Compound	Space group	System	Method	Remark	Result	expt.
Ba3Ti2MnO9	P-3m1	neutral O monovacancy (V_O) (next to 2 Ti), relative to the pure elements, supercell of 45 atoms	r2SCAN+rVV10	-	defect formation energy 3.98 eV	-
ZrNb3C3	R3m	Ti at the Zr position (Ti_Zr), 1/4 substitution	r2SCAN+SOC	-	density of states within about 0.4 eV of the Fermi level 0.526 states/eV per atom	-
Ti6CN5	P-3m1	P at the N position (P_N) (site 3 of 3), 1/20 substitution	r2SCAN	-	density of states within about 0.4 eV of the Fermi level 0.375 states/eV per atom	-
In2GaAs3	C222_1	-	HSEsol	-	computed smallest direct gap 0.540 eV	-
La2MnNiO6	P2_1/c	neutral O self-interstitial (O_i), periodic cell with 40 atoms	AM05	-	net spin moment of the cell 20 μB; largest spin moment on one atom 2.711 μB	-
UWB4	Cmmm	-	PET-OMat-S (machine-learned potential)	-	volume 10.5 Å³ per atom	-
CoNi2	Immm	(001) slab, 7.3 Å thick	PBEsol	-	mean distance to the nearest neighbour 2.372 Å; distance between the film's outermost nuclei 5.938 Å; shortest distance between two atoms 2.355 Å	-
MnPdO4	P2_1/c	-	r2SCAN+rVV10	-	largest spin moment on one atom 2.510 μB	-
PdAgTl2Cl6	Fm-3m	neutral Tl antisite on the Ag site (Tl_Ag), relative to the pure elements, supercell of 40 atoms	HSE06	doubtful: it includes the strain energy of another functional's geometry	defect formation energy -0.50 eV	-
UO2F2	-	sheet	HSE06	-	ionization potential 10.38 eV	-
NiCdF6	R-3	neutral Ni interstitial, 32-atom cell, from the pure elements	r2SCAN	doubtful	defect formation energy -3.55 eV	-
In3Te	Pnma	(110) surface, 8.8 Å film	PET-OMat-S (machine-learned potential)	-	surface energy 0.22 J/m²	-
ScZnIn	P31m	-	r2SCAN	-	lattice constant a 7.630 Å; lattice constant c 3.513 Å	-
GeSi2C2Sn	Pmm2	B substituting for C (next to 4 Si), 1 in 8	LDA	-	density of states within about 0.4 eV of the Fermi level 0.159 states/eV per atom	-
HfNiP	P63/mmc	(11-20) surface, 3.7 Å film	r2SCAN	-	work function 4.16 eV	-
Cd4OSe2S	Pc	-	BEEF-vdW	-	energy of mixing from Cd4OS3 and Cd4OSe3 in the Pmn21 structure 0.344 meV/atom	-
Cs2IBr3	Cm	-	PBEsol	doubtful	mean electron mass 0.84 electron masses	-
wurtz-stannite Ag2CdGeS4	-	-	DD-r2SCANH	-	computed widest gap near the Fermi level 2.088 eV; computed gap between filled and empty levels 2.088 eV	Ag2CdGeS4 (orthorhombic, Pna2_1, Pna21): band gap 2.32 eV
ZrIn3	I4/mmm	neutral Zr vacancy, 36-atom cell	r2SCAN	-	mean outward shift of the defect site's first shell of neighbours -0.054 Å; largest shift of a host atom 0.210 Å	-
Cs3AuGe4	Pmmn	(100) slab, 14.2 Å thick	HSE06	-	mean distance to the nearest neighbour 2.919 Å; distance between the film's outermost nuclei 13.22 Å; shortest distance between two atoms 2.535 Å	-
Hf2Ti2Se5Te3	Pm	sheet, 2 layers	HSE06+D3(BJ)	-	density of states within about 0.2 eV of the Fermi level 0.153 states/eV per atom	-
W2S3Te	C2/m	two-dimensional crystal, layer count 1	HSE12s	-	computed band gap 1.97 eV	-
Nb2CN	P3m1	(11-20) slab, 4.6 Å thick	r2SCAN+SOC	-	work function 3.84 eV	-
Mg6Si2N	Fm-3m	(111) slab, 4.9 Å thick	BEEF-vdW	-	work function 3.70 eV	-
TaMoN	P4/nmm	Sb substituting for Mo, 1 in 8	r2SCAN	-	density of states within about 0.4 eV of the Fermi level 0.265 states/eV per atom	-
LaAu2ZnAl	F222	-	MACE-MPA-0 (machine-learned potential)	-	elastic constant C44 26.79 GPa; Poisson's ratio (Hill average) 0.408; longitudinal speed of sound in a polycrystal 3.216 km/s; transverse speed of sound in a polycrystal 1.267 km/s; elastic Debye temperature 154.0 K	-
Ag7Sn	Fm-3m	neutral Ag self-interstitial (Ag_i), 32-site supercell, μ_Sn at the Sn-rich limit	PBEsol	-	defect formation energy 3.33 eV	-
TaV3Pt12	Fmm2	-	PBEsol	-	computed band gap 0.00 eV	-
HfRuNiSi2	I-4m2	-	MACE-MPA-0 (machine-learned potential)	without LO-TO splitting	top optical phonon 476 cm⁻¹	-
Ca2Pt4Al3Si	P-4m2	neutral Ca monovacancy (V_Ca), relative to the pure elements, supercell of 30 atoms	r2SCAN	-	defect formation energy 3.34 eV	-
Hf2PSe2	R-3m	Nb at the Hf position (Nb_Hf), 1/14 substitution	r2SCAN	-	density of states within about 0.4 eV of the Fermi level 0.254 states/eV per atom	-
U4Ir4GaSn	P4/m	-	MS0	doubtful: it includes the strain energy of another functional's geometry	energy of formation -0.37 eV per atom	-